Simulation summary

orthorhombic Tl2TiO5 (thallium titanium oxide) (space group Pnma), (101) surface, against: water; G₀W₀@r2SCAN, with the vacuum from r2SCAN; ionisation energy by G0W0: 7.42 eV; electron affinity by G0W0: 5.76 eV